{"compound": "Al4Sb3As", "space_group": "P-43m", "system": "F on As's site, an ordered alloy", "method": "DD-RSH-CAM", "remark": "a further charge may be stable", "q_max (stable charge states) [e]": 2}
{"compound": "tetragonal ordered Ga0.5Al0.5Sb", "space_group": "P-4m2", "system": "Cd-on-Ga substitution, ordered phase of the alloy", "method": "DD-RSH-CAM", "remark": "this method missed its lab check", "q_max (stable charge states) [e]": 0.00, "lowest stable charge state [e]": -1}
{"compound": "cubic ordered Ga0.875Al0.125As", "space_group": "F-43m", "system": "Mn-on-Ga substitution, ordered alloy, Wyckoff position 4a, coordinated by 4 As at an average distance of 2.46 Å", "method": "HSE06", "remark": "a further charge may be stable; this method missed its lab check", "q_max (stable charge states) [e]": 0.00, "lowest stable charge state [e]": -1}
{"compound": "cubic ordered In0.25Al0.75As", "space_group": "P-43m", "system": "Hf-on-In substitution, ordered phase of the alloy", "method": "HSE06", "remark": "a further charge may be stable; this method missed its lab check", "q_max (stable charge states) [e]": 1, "lowest stable charge state [e]": 0.00}
{"compound": "cubic ordered Ga0.25Al0.75P", "space_group": "P-43m", "system": "Cr-on-Ga substitution, ordered phase of the alloy", "method": "DD-RSH-CAM", "remark": "this method missed its lab check", "q_max (stable charge states) [e]": 1, "lowest stable charge state [e]": -1}
{"compound": "cubic La2O3", "space_group": "Ia-3", "system": "interstitial Ta", "method": "HSE06", "remark": "a lower state may be missing; this method missed its lab check", "q_max (stable charge states) [e]": 5, "lowest stable charge state [e]": -1}
{"compound": "quartz-type GeO2", "system": "Bi-on-Ge substitution", "method": "r2SCAN with HSE06 band edges", "remark": "this method missed its lab check", "q_max (stable charge states) [e]": 1, "lowest stable charge state [e]": -1}
{"compound": "wurtzite InN", "space_group": "P63mc", "system": "Pb on In's site", "method": "HSE06", "remark": "a further charge may be stable; this method missed its lab check", "q_max (stable charge states) [e]": 1, "lowest stable charge state [e]": 0.00}